Computed values

According to MS2, Tl3I2Br (P-6m2, No. 187) has a ΔH_f of -0.71 eV per atom.
According to LDA, rock-salt SnP (Fm-3m) has a ΔH_f of -0.02 eV per atom.
According to PBE+U, EuNd2Ta2O9 (Cmc2_1, No. 36) has a ΔH_f of -3.59 eV per atom.
According to PBE, TaNb3C4 (Cmmm) has a ΔH_f of -0.63 eV per atom.
At the RPBE level, ordered Co2Ge0.5Si0.5 (P-6m2, No. 187) (remark: doubtful: it includes the strain energy of another functional's geometry) shows a ΔH_f of -0.18 eV per atom.
According to LDA, YAgTi2O6 (I-42m, No. 121) has a ΔH_f of -3.00 eV per atom.
According to r²SCAN, RbPb2AsBr2 (P-6m2, No. 187) has a ΔH_f of -1.01 eV per atom.
According to revPBE, Ag2CuAl2 (I4/mmm) (remark: doubtful: it includes the strain energy of another functional's geometry) has a ΔH_f of -0.06 eV per atom.
At the PBE level, Mn2Ga7Pb3 (C2/c, No. 15) shows a ΔH_f of 0.07 eV per atom.
According to PBEsol, Ga3AlP3Sb (Amm2, No. 38) (remark: doubtful: it includes the strain energy of another functional's geometry) has a ΔH_f of -0.28 eV per atom.
At the PBE+D3(BJ) level, ordered WS0.75Se1.25 (Cm, No. 8) (Cm configuration, 45% heteroatomic pairs) shows a ΔH_f of -0.70 eV per atom.
At the SevenNet-l3i5 (machine-learned potential) level, Li2NbTaO6 (R-3, No. 148) (R-3 configuration, 0% heteroatomic pairs) shows a ΔH_f of -2.57 eV per atom.
According to rVV10, ZnSn3O4 (P4mm, No. 99) has a ΔH_f of -1.35 eV per atom.
According to PBEsol, LaNbO4 (Cmmm, No. 65) (remark: doubtful: it includes the strain energy of another functional's geometry) has a ΔH_f of -2.94 eV per atom.
At the MACE-MPA-0 (machine-learned potential) level, MoReS2Se2 (P-6m2, No. 187) (remark: doubtful: it includes the strain energy of another functional's geometry) shows a ΔH_f of -0.46 eV per atom.
At the PBEsol level, CrFe2Co2Ni7 (P-4m2, No. 115) shows a ΔH_f of -0.03 eV per atom.
At the PBEsol level, Na3In2F5 (I4/mmm, No. 139) shows a ΔH_f of -2.23 eV per atom.
At the PET-OMAD-S (machine-learned potential) level, Ga3As2Bi (I-4m2, No. 119) shows a ΔH_f of -0.15 eV per atom.
At the SevenNet-0 (machine-learned potential) level, ZnGeO3 (Pnma, No. 62) shows a ΔH_f of -1.49 eV per atom.
At the PBE level, CoIr2Si6 (Immm) shows a ΔH_f of -0.46 eV per atom.
According to SCAN, KLuSn2O6 (Amm2, No. 38) (remark: doubtful: it includes the strain energy of another functional's geometry) has a ΔH_f of -2.28 eV per atom.
At the PBE level, TaSbO5 (P2/m, No. 10) (remark: doubtful: it includes the strain energy of another functional's geometry) shows a ΔH_f of -1.98 eV per atom.
At the PBE level, ordered Sn0.5Ge0.5Te (Imma, No. 74) (remark: doubtful: it includes the strain energy of another functional's geometry) shows a ΔH_f of -0.15 eV per atom.
At the PBE level, TiMoN2 (P-6, No. 174) shows a ΔH_f of -0.94 eV per atom.